We ran rev-vdW-DF2 on the reaction cyclo[CCCH2CH2CCHCH2CH]* + O* → cyclo[CCCH2CH2CCCH2CH]* + OH* on Ir(100) (remark: this method missed its lab check) and found that its activation energy E_a (reference: reactants adsorbed separately) is 1.23 eV.